Simulation summary

Task: estimate the DFT (r2SCAN) result for a 2D form of WSeTe in No. 164 (4 layers).
Answer: ionization energy 3.6 eV

Task: estimate the MACE-MPA-0 (machine-learned potential) result for CdHg4S5 in No. 119.
Answer: volume 27 Å³/atom